Computed values

compound  case  theory  remark  result
an isolated pair of neutral Na and Sc atoms  lowest electronic state found, relative to the separate atoms  scalar-relativistic PBE0  not checked against measurements  interaction energy (2.6 Å apart) 0.153 eV; interaction energy (2.8 Å apart) -0.093 eV
interstitial F in loosely packed, low-density amorphous InGaZnO4 (5.24 g/cm³)  site of a twofold-coordinated fluoride anion at charge -1, F–Ga and F–In distances of 2.00 and 2.13 Å respectively, Fermi energy at the conduction band edge, with respect to ½F2  HISS  a learned potential made the glass; not checked against measurements; one site in one model  formation energy (charge -1) -4.05 eV
clean Ru(0001) surface  surface Ru atom (bonded to 9 Ru, and to W of the adsorbate; level with the adsorbate-free surface's top heavy atom) beside reacted WOCl4 (split into Cl3OW (on Ru) and Cl (on Ru)), surface coverage 0.99 nm⁻²  PBEsol ΔSCF on r²SCAN+rVV10 geometries  its lab check passed, but had no case like this; other products may be lower  core-level Ru 3d5/2 binding energy (from the Fermi level, calibrated to one measured line) 279.69 eV; core-level Ru 3d5/2 binding-energy shift (relative to the substrate's own line) -0.30 eV
Cl in place of one W atom 4.6 Å below the W(100) surface  -  r²SCAN+rVV10 on rescaled rev-vdW-DF2 geometries  the same calculation in rev-vdW-DF2 missed its lab check on pure metals  substitution energy (Cl taken from gaseous HCl minus ½ H2, W returned to solid W) 5.77 eV